Calculated properties

Calculations on the β-Ga2O3–β-Al0.75In0.25GaO3 heterointerface grown on β-Al0.75In0.25GaO3(001) with a dielectric-dependent hybrid+SOC (remark: this method failed a lab check: barrier for holes) yield a VBO (β-Ga2O3 relative to β-Al0.75In0.25GaO3) of 0.029 eV.